DFT results

When ordered In0.6Al0.4P0.6Sb0.4(010) surface [Cm, No. 8] (4.2 Å slab) is calculated with vdW-DF2, the E_vac − E_VBM is 5.55 eV.
When Ge1 O4 Sr2(010) surface [Fddd, No. 70] (7.8 Å slab) is calculated with PBEsol, the E_vac − E_VBM is 5.42 eV.
When a two-dimensional (2D) nanosheet of Hf1 S3 Se3 Zr2 is calculated with HSEsol (remark: doubtful), the E_vac − E_VBM is 6.42 eV.
We ran r2SCAN+D3(BJ) on a two-dimensional (2D) nanosheet of As1 P1 [R-3m, No. 166] (1L) (remark: doubtful) and found that its E_vac − E_VBM is 5.88 eV.
We ran HSE06 on La1 Mn1 O6 Sb1(11-20) surface [P312, No. 149] (7.7 Å slab) and found that its E_vac − E_VBM is 7.45 eV.
We ran r2SCAN on the (11-20) surface of SrHSBr [P63mc] (4.7 Å film) and found that its E_vac − E_VBM is 6.61 eV.
We ran PBEsol on ordered Mg0.2Hg0.8Te(010) surface [R3m, No. 160] (9.2 Å slab) and found that its E_vac − E_VBM is 5.06 eV.
We ran HSE06 on a two-dimensional (2D) nanosheet of N2 O6 Pd1 and found that its E_vac − E_VBM is 8.35 eV.